Computed values

r2SCAN+rVV10 predicts that the band of the Si-O stretch of OH bonded to Si (2 modes per cell) at the reacting site before the step Hf-O-H* + SiCl4 → Hf-O-SiCl3* + HCl (earlier: HfCl4 binds at O-H and loses Cl as HCl, then H2O replaces the grafted group's Cl with OH, releasing HCl (three times)) on (101)-oriented alpha-cristobalite SiO2 with 4.9 Q3 Si-OH surface sites per nm² (1.6 nm² surface cell) (remark: such values missed their lab check in r2SCAN+rVV10) has a harmonic freq. (intensity-weighted avg.) of 949 1/cm and a harmonic wavenumber with deuterium substituted for hydrogen of 956 1/cm. r2SCAN+rVV10 gives the band of the Si-Cl stretch of Cl bonded to Si (2 modes per cell) at the reacting site after the step SiH2Cl2(g) → SiH2Cl* + Cl* (at two bonded surface atoms (bare Si and bare Ge)) on H-terminated Si(110) (apart from the reaction site) (1.3 nm² surface cell) (remark: the product may have lower forms) a harmonic freq. (intensity-weighted avg.) of 529 1/cm and a harmonic wavenumber with deuterium substituted for hydrogen of 524 1/cm. RPBE at r2SCAN's lattice gives C on O's site next to La on Hf's site in monoclinic HfO2 [P21/c] (charge 0, at a 4-fold site of O, C1 symmetry, local vibrational mode: the highest of 2, mainly a stretch of O-C) (remark: its lab check passed, but had no case like this) a wave number within the harmonic approximation of 1005 1/cm. rev-vdW-DF2 predicts that the band of the antisymmetric W-F stretch of F bonded to Ru and W (the lower in wavenumber of 2 such; one mode per cell) at the reacting site after the step WF6 → WF5* + F* on uncovered (0001) face of ruthenium (1.0 nm² surface cell) (remark: such values missed their lab check in r2SCAN+rVV10; the product may have lower forms) has a wave number (harmonic) of 392 1/cm.